Computed values

[DD-RSH-CAM] C6H9BrN2Se2 (space group #15), on the lattice of C6H9BrN2S2: computed smallest direct gap = 4.863 eV
[PBEsol] Mn-Pd-Ag-Au compound Mn2Pd3Ag4Au2 (space group #12), no spin: volume = 15.0 Å³/atom